Q: What does r²SCAN+rVV10 give for a lone Pt ad-atom on Al(110) (remark: this method missed its lab check on barriers; the adatom is metastable, as it's lower once it enters or rearranges the surface)?
A: The activation energy for adatom hopping in the second easiest direction is 1.885 eV and the Ea (exchange mechanism, adatom with surface atom) is 0.559 eV.

Task: estimate the DFT (PBEsol) result for a single Sb adatom on bare Si(100), with buckled dimers (p(2×2)) (remark: the same calculation in r2SCAN+rVV10 missed its lab check on barriers; the search for paths was incomplete; the adatom is metastable, as it's lower once it enters or rearranges the surface; probably depends on the cell's size).
Answer: activation energy for adatom hopping in the second easiest direction 0.946 eV